Calculated properties

## Hf2Pd3Ag (P4mm), under uniaxial strain of +1% in the [001] direction
HSEsol+SOC results
computed E_gap: 0.00 eV

## CoNi2Fe3 (C2/m)
r2SCAN meta-GGA results
remark: doubtful: it relaxed to a cell whose proportions differ from the given one's by over 8%
computed E_gap: 0.00 eV

## B4CO4 (I-4), at 2.5 gigapascals
LC-ωPBE results
computed E_gap: 12.62 eV

## SrTi2C2 (I4/mmm), on the lattice of SrMn2C2
optB88-vdW results
remark: doubtful: it relaxed to a cell whose proportions differ from the given one's by over 8%
computed E_gap: 0.00 eV

## HfW2N (Cmmm)
DFT-LDA results
computed E_gap: 0.00 eV

## VFe4AlGe2 (R-3m)
DD-r²SCANH+SOC results
computed E_gap: 0.62 eV

## Ca6HfSe2S6 (Fm-3m)
r2SCAN meta-GGA results
computed E_gap: 2.65 eV

## ordered HgIn0.5Al0.5F2 (P1)
DFT (PBEsol) results
computed E_gap: 0.30 eV